DFT results

## Na3AsO3S in R3c
HSE06 hybrid DFT results
computed E_g^dir: 4.82 eV

## LaAl3 in P6_3/mmc, no. 194, (11-24)-oriented surface
r2SCAN meta-GGA results
WF: 3.48 eV